| Compound | Space group | System | Method | Bulk elastic modulus [GPa] |
|---|---|---|---|---|
| Ta3RhFe2Al3 | P-62m | - | MACE-MPA-0 (machine-learned potential) | 186 |
| TiCo7 | Fm-3m | - | DFT-LDA | 227 |
| Pd4Ag2ZnGa | P4/mmm | - | PET-MAD-S 1.6 (machine-learned potential) | 122 |
| Ni4Ag5Cu | P4/mmm | - | DFT (PBEsol) | 157 |
| AuInGeSe4 | I-4 | - | PET-OMat-S (machine-learned potential) | 29 |
| Pt4Ag3 | R3 | - | PET-OMAD-S (machine-learned potential) | 192 |
| AuPd4 | R-3m | - | EAM (force field) | 185 |
| TiMnIrGe | F-43m | - | DFT (r2SCAN) | 239 |
| BaPtTeS6 | P-31m | - | PET-OMat-S (machine-learned potential) | 35 |
| CrTiSiC3 | P3m1 | with the lattice vectors of WTiSiC3 | DFT (r2SCAN) | 154 |
| ordered Zr0.5Ti0.5MnCu4Ga2 | I4/mmm | - | PET-OMat-S (machine-learned potential) | 122 |
| W2Ir4CuNi | P4/nmm | - | MACE-MPA-0 (machine-learned potential) | 318 |
| Sr4Hg3Ga | Pmm2 | - | DFT (PBEsol) | 29 |
| Pd2AuCoSn4 | P-3m1 | - | DFT (PBEsol) | 118 |
| Li5HF4 | R-3m | - | SG4 | 62 |
| Zr4MnPd3 | P4/mmm | - | DFT (r2SCAN) | 150 |
| Sc3Ga2Al2N7 | R3m | - | PET-OMAD-S (machine-learned potential) | 219 |
| VCuGa2 | P4/mmm | - | DFT (r2SCAN) | 150 |
| YScCS | P63mc | - | DFT (r2SCAN) | 121 |
| RbLiZnTe2 | I-4m2 | with the lattice vectors of KLiZnTe2 | DFT (PBEsol) | 28 |
| ScIr2Cd | Fm-3m | - | PET-MAD-S 1.6 (machine-learned potential) | 173 |
| Ba2SrO3 | C2/m | C2-type ordering | SevenNet-0 (machine-learned potential) | 68 |
| CaInAsS | R3m | - | DFT (PBEsol) | 46 |
| MnAu4Cd3 | I4/mmm | - | MACE-MPA-0 (machine-learned potential) | 89 |